When cubic CoSi₂(111) with a tetragonal YSi₂(103) overlayer is calculated with r²SCAN+rVV10, the work of separation is 2.02 J/m^2, the minimum distance across the interface d_min is 2.19 Å and the ΔΦ (YSi₂ relative to CoSi₂) is -0.820 eV. We ran r²SCAN+rVV10 on Fm-3m Rh(111) on P63/mmc MoS2(0001) (remark: this method failed a lab check: work of separation) and found that its work of separation is 1.61 J/m^2.